Simulation summary

bare α-Al2O3 (0001) substrate, I atom (bonded to Al of the surface) of reacted HfI4 (split into HfI3 (on Al and O) and I (on Al)), 0.73 nm⁻² coverage
functional: HSE06 ΔSCF on r²SCAN+rVV10 geometries
remark: its lab check passed, but had no case like this; other products may be lower
BE(I 3d5/2) relative to E_vac of the surface prior to adsorption (single-line experimental calibration): 623.63 eV

β-Si3N4 [P63/m], Mg on Si's site next to O on N's site, charge +1, spin 1, on the N site with 3 Si at a mean 1.74 Å, about C1 symmetry, nucleus: N with 2 Si at 1.74 Å and 1 Mg at 1.97 Å, with the most spin
functional: HSE06
isotropic hyperfine parameter A_iso of ¹⁴N: 11.9 MHz
nitrogen-14 anisotropic hyperfine parameter (A∥ − a)/2: 17.6 MHz
e²Qq/h (¹⁴N): 4.75 MHz
asymmetry of the EFG tensor: 0.66
net spin within the atom's Voronoi cell: 0.731 electrons
atomic s spin population ρs (PAW sphere): 0.018 electrons